Computed values

With GGA-PBEsol, we obtain for As_Ge in CaMgGe [No. 62] (1/8 substitution) a substitution energy of -0.7 eV.

Calculations on Pd_Pt (next to 12 Cu) in Pt3AgCu8 [No. 47] (1/12 substitution) with r²SCAN yield a substitution energy of 0.2 eV.

With r²SCAN+D3(BJ), we obtain for In_Hf in HfSn3S7Te [No. 156] (1/4 substitution) a substitution energy of 4.4 eV.

With r²SCAN+rVV10, we obtain for Cu_Mn in MnGa12 [No. 204] (1/4 substitution) (remark: doubtful: it includes the strain energy of another functional's geometry) a substitution energy of 0.7 eV.

Calculations on Se_Br (site 4 of 5) in Y6NiBr10 [No. 2] (1/20 substitution) with N12 (remark: doubtful: it includes the strain energy of another functional's geometry) yield a substitution energy of 0.9 eV.

With SOGGA, we obtain for Ga substituting for Zn in La6Ru2Zn [C2/m] (1 in 4) (remark: doubtful: it includes the strain energy of another functional's geometry) a substitution energy of -0.6 eV.

With r²SCAN+SOC, we obtain for Ta_Hf (site 1 of 2) in Hf2TiNbSi8 [No. 6] (1/4 substitution) (remark: doubtful: it includes the strain energy of another functional's geometry) a substitution energy of 0.9 eV.

Calculations on Si_Al in L21 ScPd2Al (1/8 substitution) with mBEEF (remark: doubtful: it includes the strain energy of another functional's geometry) yield a substitution energy of 0.9 eV.

Calculations on Ga_Sn in Ba3LaSn2O9 [No. 164] (1/4 substitution) with r²SCAN yield a substitution energy of 1.9 eV.

Calculations on Hg_Al in Ni4Cu3Al [No. 25] (1/4 substitution) with HSE yield a substitution energy of 2.3 eV.

With GGA-PBEsol, we obtain for Y_Ti in B11 TiAg (1/16 substitution) a substitution energy of 0.8 eV.

Calculations on Ta_Zr in Hf3Zr2CN4 [No. 139] (1/10 substitution) with r²SCAN+SOC (remark: doubtful: it includes the strain energy of another functional's geometry) yield a substitution energy of 1.7 eV.

With GGA-PBEsol, we obtain for Hf substituting for Nb (site 1 of 2) in NbIr [Pmma] (1 in 12) a substitution energy of -0.3 eV.

Calculations on Ge_Si (site 2 of 3) in beta′-Mg9Si5 (1/10 substitution) with GGA-PBEsol yield a substitution energy of -0.3 eV.

With LDA, we obtain for O substituting for N in GaAlNP [P-4m2] (1 in 8) (remark: doubtful: it includes the strain energy of another functional's geometry) a substitution energy of -1.8 eV.

Calculations on As_P (3-fold site) in Ba3Cu4P4 [No. 164] (1/12 substitution) with r²SCAN yield a substitution energy of 0.0 eV.